{"formula": "Pd₅Zn₄Al", "sg": "P4/mmm", "xc": "r²SCAN", "bulk elastic modulus [GPa]": 161}
{"formula": "La2MnRh3Ge4", "sg": "P-4m2", "xc": "r²SCAN", "bulk elastic modulus [GPa]": 116}
{"formula": "Y₂RuZn₆", "sg": "P3̄m1", "xc": "r²SCAN", "bulk elastic modulus [GPa]": 95}
{"formula": "Rh₅Ga₃", "sg": "Cmmm", "xc": "r²SCAN", "bulk elastic modulus [GPa]": 219}
{"formula": "GdGaO₃", "sg": "Pnma", "xc": "r²SCAN", "bulk elastic modulus [GPa]": 196}
{"formula": "MnAgAl₂", "sg": "P4/mmm", "xc": "r²SCAN", "bulk elastic modulus [GPa]": 107}
{"formula": "AuIn8Sn2", "sg": "C2/m", "xc": "r²SCAN", "bulk elastic modulus [GPa]": 43}
{"formula": "SrNiZn₂", "sg": "Cmcm", "xc": "r²SCAN", "bulk elastic modulus [GPa]": 52}